Calculated properties

Compound; Symmetry; Case; Theory; Remark; Residual resistivity per atomic percent in the dilute limit [μΩ cm per at.%]
cobalt monosilicide; P213; phosphorus interstitial defect (P_i); LAK + defect scattering theory; "not checked against measurements; only the initial slope, as a whole at.% may add far less; may not be converged with the cell's size; a host atom left its site as it relaxed"; 2540